First-principles data

[DFT-PBEsol] AlB₃N₂P₂, 2D sheet, both in-plane lattice constants changed by -1.5%: mean distance to the nearest neighbour = 1.604 Å, height between the outermost atoms = 3.501 Å, shortest distance from B to its first shell of neighbours = 1.393 Å, longest distance from B to its first shell of neighbours = 1.668 Å
[MACE-MPA-0+D3(BJ) (machine-learned potential)] LaYS3 (P3m1): energy of formation = -2.2 eV/atom
[DFT-PBEsol] trigonal Te₂MoO₉ (P-3m1): volume = 14 Å³/atom
[DFT-PBEsol] tetragonal HfZr₃N₄ (P4/mmm): density of states within about 0.2 eV of the Fermi level = 0.309 states/eV per atom